| crystal | case | theory | remark | ionization energy [eV] |
|---|---|---|---|---|
| Bi3AsSe6 | sheet, +1.2% uniaxial strain along a shortest lattice vector | PBE | doubtful | 5.8 |
| InGaTe2 | two-dimensional (2D) nanosheet | PBEsol | doubtful | 5.3 |